With rev-vdW-DF2, we obtain for the band of the Si-O stretch of OH bonded to Si (mixed with the motion of the slab's own bonds; the 3rd highest in wavenumber of 3 such; one mode per cell) at the reacting site after the step O-H* + Si(nPr)(OMe)3 → O-Si(nPr)(OMe)2* + MeOH on α-cristobalite SiO2(101) with 4.9 single silanols per nm² (1.6 nm² cell) (remark: not checked against measurements; the product may have lower forms) an infrared intensity per cell for polarization perpendicular to the surface of 26 km/mol.
Calculations on the band of the Si-H stretch of SiH bonded to Ge and two Si (one mode per cell) at the reacting site after the step SiH2Cl2(g) → SiHCl2* + H* (at two bonded surface atoms (bare Ge and bare Ge)) on otherwise H-saturated Si(110) surface (1.3 nm² cell) with rev-vdW-DF2 (remark: not checked against measurements; the product may have lower forms) yield an infrared intensity per cell for polarization perpendicular to the surface of 3.3 km/mol.
Calculations on the band of the rock of CH3 bonded to C (mixed with the rock of CH2 bonded to C and N; the 3rd highest in wavenumber of 3 such; 2 modes per cell) at the reacting site after the step N-H* + Hf(NEtMe)4 → N-Hf(NEtMe)3* + HNEtMe on NH2/NH-terminated β-Si3N4(0001) (6.0 NH2 nm⁻², 6.0 NH nm⁻²) (1.5 nm² cell) with GGA-PBEsol (remark: not checked against measurements; the product may have lower forms) yield an infrared intensity per cell for polarization perpendicular to the surface of 1.7 km/mol.